crystal; symmetry; case; theory; ⟨d⟩ from the doped site to its 2 NNs [Å]
CsYSnCl₆; P312, trigonal; selenium substitutional on chlorine, 5.56% Se doping; r²SCAN; 2.680